monoclinic HfO₂, W dopant on a Hf site (W_Hf), defect charge -1, electron spin 3/2, point symmetry ~C1
functional: r²SCAN on HSE06 geometries
spin population summed over all Hf atoms: 0.15 electrons
spin population summed over all O atoms: 0.65 electrons
spin population summed over all W atoms: 2.20 electrons

second transition state in the aqueous cleavage of the Si-N bond of Si(NHSiH3)2(OH)-NHSiH3 (a cluster model of silicon nitride) by OH⁻ with N(CH3)4⁺, 3 further explicit waters, etchant at 1 mol/L, its parts already together, associative path; at this point: H transfer
functional: B3LYP-D4/C-PCM
Si(central)–N(leaving) bond length: 1.951 Å
magnitude of the imaginary wavenumber: 1069 1/cm

gas-phase ion-pair dissociation e⁻ + SbCl₃(NH₃) → SbCl₂(NH₃)⁺ + Cl⁻ + e⁻
functional: CCSD(T)//ωB97X-D3(BJ)
remark: not checked against measurements
Eth (thermochemical, 0 K): 6.40 eV

C (Fd3̄m, No. 227), H–C defect pair (Hᵢ–Cᵢ), charge -1, Cs symmetry, local vibrational mode: the 6th highest of 7 found about its light atoms, an asymmetric C-C-C stretch
functional: r²SCAN
KE(defect C)/KE(mode): 0.52
E_kin(atom)/E_kin(mode) for C at 1.44 Å from the defect's C (higher ratio of 2 such atoms): 0.22
mode KE fraction on a C neighbor at 1.44 Å from the defect C (lower value of 2 such neighbors): 0.20
angle between ⟨110⟩ and the displacement of the defect C atom: 1 degrees

a-SiO₂ with an OH site density of 4.1 sites/nm², reaction OH* + aniline → NHPh* + H2O, A = 1.45 nm² per cell
functional: r²SCAN+rVV10
remark: one patch of a glass that a learned potential made; the slab has a lower form
length of the new Si-N bond in the product: 1.73 Å
length of the new H-O bond in the product: 0.98 Å

AlHMe2 adsorbed on hydroxylated monoclinic ZrO2(-111), with 4.5 bridging OH per nm², coverage 0.75 per nm², intact
functional: r²SCAN+rVV10
remark: a bond of the surface opens
shortest C_ads–Zr_surf bond distance: 2.74 Å
shortest H_ads–Zr_surf bond distance: 1.98 Å
shortest Al_ads–O_surf bond distance: 1.87 Å
largest adsorption-induced change in Al-H bond length: 0.200 Å
largest adsorption-induced change in Al-C bond length: 0.097 Å

ZnGaInO₄ (P2/m, No. 10), native Ga interstitial (Gaᵢ), row-type Ga/Zn order, net charge +1, at the In position surrounded by 6 O between 2.15 and 2.21 Å away
functional: r²SCAN
remark: such values missed their lab check; metastable, as the same atoms form a lower defect
initial-state O 1s BE shift vs. the perfect crystal (avg. of 2 atoms, 5.5 Å from defect center): 0.67 eV
initial-state O 1s BE shift vs. the perfect crystal (avg. of 2 atoms, 5.6 Å from defect center): 0.61 eV

Si(111) with one H on each top Si atom, etch step (*Si)SiH2Cl + H2O(g) → *SiH + SiH2Cl(OH)(g) (H2O breaking the last Si-Si back bond), surface area of 1.15 nm² per cell
functional: transition-state theory on r²SCAN+rVV10
remark: this method missed its lab check on barriers
log10 of the reaction rate per free site (s⁻¹) from the gas at 1 Torr and 25 °C: -16.0
log10 of the reaction rate per free site (s⁻¹) from the gas at 1 Torr and 250 °C: -8.2
log10 of the reaction rate per free site (s⁻¹) from the gas at 1 Torr and 600 °C: -3.9
log10(k/s⁻¹) from the adsorbed state at 25 °C: -9.7
log10(k/s⁻¹) from the adsorbed state at 250 °C: -0.9

hydroxylated (0001) surface of α-Al₂O₃ with a bridging OH density of 15.3 nm⁻², F atom (in F5W; bonded to W) of the adsorbed product of the step O-H* + WF6 → O-WF5* + HF, at a coverage of 0.73/nm²
functional: r²SCAN on r²SCAN+rVV10 geometries
remark: the product may have lower forms
ground-state partial charge on F from Bader analysis: -0.63 e

Ru(0001)-p(2×2)-O (θ = 1/4, hcp sites), C atom (bonded to 2 H, O and C) of intact adsorbed BuOH, at a coverage of 0.99/nm²
functional: r²SCAN ΔSCF on r²SCAN+rVV10 geometries
remark: its lab check passed, but had no case like this
Fermi-referenced C 1s XPS binding energy calibrated to a single measured peak: 286.19 eV

gas-phase reaction Zr(OtBu)4 + HF → ZrF(OtBu)3 + tBuOH
functional: transition-state theory on ωB97M-V//PBE0-D3(BJ)
remark: not checked against measurements; the saddle lies below the separated products; the reactants first form a complex; the barrier from the reactants' complex may be much higher
log10 of the pseudo-first-order rate constant in s⁻¹ at 100 Pa of co-reactant and 200 °C: 5.8
log10 of the pseudo-first-order rate constant in s⁻¹ at 100 Pa of co-reactant and 300 °C: 4.9
log10 of the pseudo-first-order rate constant in s⁻¹ at 100 Pa of co-reactant and 400 °C: 4.3

V_Si near the Si₄O₅N₂/Si(001) interface, 5.0 Å into Si from interface 2, 4-fold Si-coordinated site
functional: HSE06
remark: one site in one model; the carrier is trapped on other atoms nearby
integrated spin density in charge state -2: 0.00 μ_B
d_min(Si–Si) across the vacancy, q = -2: 2.40 Å

the aqueous cleavage of the In-O bond of In(OH)2(H2O)-OIn(OH)2(H2O) (a cluster model of In2O3) by OH⁻, 3 further explicit waters, etchant at 1 mol/L, hydrolysis
functional: PBE0-D3(BJ)/SMD//B3LYP-D4
remark: this method missed its lab check; includes the metal's uptake of water; the metal may hold too few waters; forms with a further bridge, which can be much lower, were left out
relative Gibbs energy of the pre-reactive complex (25 °C, separated reactants as zero): -50.1 kJ/mol
free energy change from the separate reactants to the In-O bond-breaking transition state at 25 °C: -28.9 kJ/mol
ΔG of the product complex vs. separated reactants (25 °C): -37.0 kJ/mol

gaseous GeMe
functional: PBE0-D3(BJ)
Ge-C bond length (central atom to ligand): 1.985 Å
IAO atomic charge at the Ge centre: 0.25 e
Bader partial charge on the Ge centre: 0.43 e

reaction Pt(Cp)* → Pt* + (Cp)* on Si-terminated PtSi(011) (axes b < a < c)
functional: r²SCAN+rVV10//rev-vdW-DF2
remark: the same calculation in rev-vdW-DF2 missed its lab check; the saddle has no imaginary mode on a rigid slab
barrier height from the adsorbed reactant to the transition state: 0.86 eV

reaction cyclo[C(CH3)(SiI)CHCHCHCH]* → (MeCp)* + SiI* on Si-terminated ZrSi2(021) (axes c < a < b)
functional: harmonic transition-state theory on optB88-vdW//rev-vdW-DF2
remark: the same calculation in rev-vdW-DF2 missed its lab check on barriers
lg(k_fwd/s⁻¹) at 200 °C: 12.2
lg(k_fwd/s⁻¹) at 300 °C: 12.6
lg(k_fwd/s⁻¹) at 400 °C: 12.8
lg(k_rev/s⁻¹) at 300 °C, site-normalised, unit coverages: 4.4